Computed values

formula, case, method, remark, Arrhenius activation energy of the reaction from the adsorbed state (250 °C) [eV], log10 of the rate constant of the reaction from the adsorbed state in s⁻¹ (250 °C), log10 of the reverse rate constant in s⁻¹ (250 °C), log10 of the reaction probability per collision (250 °C)
"SiOCH, modeled as methylated amorphous SiO2 with 2.8 Si-CH3 and 1.4 OH per nm²", "reaction O-H* + SiMe2(NMe2)2 → O-SiMe2(NMe2)* + HNMe2 (SiMe2(NMe2)2 = bis(dimethylamino)dimethylsilane), surface cell area 1.45 nm², p = 10 Pa", transition-state theory on optB88-vdW//r2SCAN+rVV10, r2SCAN+rVV10 missed its lab check on sticking probabilities; one patch of a glass that a learned potential made; the slab may have a lower form, 0.60, 5.3, -0.9, -3.3